{"compound": "polar orthorhombic HfO2 (space group 29) with cation-site Er at 6.25% and compensating O vacancies on 1.56% of the O sublattice", "system": "(111) film, 0% biaxial strain, Hf30Er2O63 SQS cell, single domain, axis 1 = long axis, axis 3 ∥ P (fluorite reference)", "method": "r²SCAN", "remark": "not checked against measurements", "elastic constant C11 [GPa]": 369, "elastic constant C22 [GPa]": 398, "elastic constant C33 [GPa]": 397, "elastic constant C23 [GPa]": 130, "elastic constant C13 [GPa]": 111, "elastic constant C12 [GPa]": 144}
{"compound": "elemental silicon-I", "system": "boron–vacancy pair, charge +1, C3v symmetry, atom: the defect's B, with 3 Si as neighbours", "method": "r²SCAN", "on-site force constant (stiffest axis, with all other atoms held) [eV/Å²]": 15.8, "on-site force constant (middle axis, with all other atoms held) [eV/Å²]": 15.8, "on-site force constant (softest axis, with all other atoms held) [eV/Å²]": 5.47}